When monoclinic SnPtS2Se2 in C2/m, No. 12 is calculated with PBE+D3(BJ), the average layer spacing d_avg is 5.304 Å.
When monoclinic ordered WS0.5Se1.5 in P2/m, No. 10 is calculated with PBE+D3(BJ), the average layer spacing d_avg is 6.321 Å.
When monoclinic ordered W0.5Mo0.5S2 in Cm, No. 8 is calculated with PBE+D3(BJ), the average layer spacing d_avg is 6.008 Å.
When monoclinic ordered W0.75Mo0.25S1.5Se0.5 in Cm, No. 8 is calculated with PBE+D3(BJ), the average layer spacing d_avg is 6.132 Å.
We ran PBE+D3(BJ) on BiSb3Se2Te4 in Cm and found that its average layer spacing d_avg is 9.808 Å.
We ran r2SCAN+rVV10 on monoclinic zirconium tin sulfide ZrSnS4 in P2/m, No. 10 and found that its average layer spacing d_avg is 5.914 Å.
When monoclinic BiSc3SeTe5 in Cm, No. 8 is calculated with PBE+D3(BJ), the average layer spacing d_avg is 9.982 Å.
When monoclinic aluminum chloride AlCl3 in C2/m, No. 12 is calculated with r2SCAN+D3(BJ), the average layer spacing d_avg is 5.800 Å.
We ran PBE+D3(BJ) on monoclinic BiSbSeTe2 in P21/m, No. 11 and found that its average layer spacing d_avg is 9.845 Å.
When monoclinic ordered Sn0.5Ge0.5Se in P21/m, No. 11 is calculated with rev-vdW-DF2, the average layer spacing d_avg is 11.43 Å.
We ran r2SCAN+D3(BJ) on Hf2ZrS4Se2 in C2/m and found that its average layer spacing d_avg is 5.985 Å.
We ran r2SCAN+D3(BJ) on monoclinic TaSnS3Se in Pm, No. 6 and found that its average layer spacing d_avg is 5.898 Å.
We ran r2SCAN+D3(BJ) on monoclinic niobium molybdenum rhenium sulfide NbMoReS6 in Cm, No. 8 and found that its average layer spacing d_avg is 6.164 Å.
When monoclinic niobium iron selenide Nb4FeSe8 in C2/m, No. 12 is calculated with PBE+D3(BJ), the average layer spacing d_avg is 12.14 Å.
When Ga6TeSe3S2 in Cm is calculated with PBE+D3(BJ), the average layer spacing d_avg is 7.956 Å.
When monoclinic titanium tin selenide TiSnSe4 in P2/m, No. 10 is calculated with PBE+D3(BJ), the average layer spacing d_avg is 5.860 Å.
We ran r2SCAN+D3(BJ) on HfZrSe2Te2 in P2/m and found that its average layer spacing d_avg is 6.572 Å.
When Bi2Sb2S3Te3 in Cm is calculated with PBE+D3(BJ), the average layer spacing d_avg is 9.629 Å.
We ran PBE+D3(BJ) on monoclinic palladium niobium sulfide PdNb2S6 in C2/m, No. 12 and found that its average layer spacing d_avg is 5.678 Å.
When monoclinic yttrium vanadium sulfide YVS6 in Pm, No. 6 is calculated with rev-vdW-DF2, the average layer spacing d_avg is 9.156 Å.
We ran PBE+D3(BJ) on monoclinic tungsten molybdenum tin telluride WMo2SnTe8 in Pm, No. 6 and found that its average layer spacing d_avg is 13.72 Å.
When monoclinic HfSnSe2Te2 in P2/m, No. 10 is calculated with rVV10, the average layer spacing d_avg is 6.553 Å.
We ran rev-vdW-DF2 on Ni2P2S3Te3 in Cm and found that its average layer spacing d_avg is 6.329 Å.
When HfVSe4 in C2/m is calculated with PBE+D3(BJ), the average layer spacing d_avg is 5.981 Å.